## monoclinic TcK2I4Cl2 [No. 12]
r²SCAN+rVV10 results
mean electron mass: 6.40 electron masses

## monoclinic AlKP2S7 [No. 5]
r2SCAN meta-GGA results
mean electron mass: 1.30 electron masses

## C18H16N4O [C2/c]
r²SCAN+rVV10 results
mean electron mass: 18.00 electron masses

## orthorhombic Hg2AsCl [No. 51]
r²SCAN+rVV10 results
mean electron mass: 0.11 electron masses

## monoclinic AuK6Cl5 [No. 12]
r²SCAN+rVV10 results
mean electron mass: 1.50 electron masses

## rhombohedral AlScMgO4 [No. 160]
r2SCAN meta-GGA results
mean electron mass: 2.60 electron masses

## orthorhombic Zr2Ca2BaO7 [No. 44]
r2SCAN meta-GGA results
mean electron mass: 0.71 electron masses

## rhombohedral AuRbCsCl [No. 160]
r²SCAN+rVV10 results
mean electron mass: 0.46 electron masses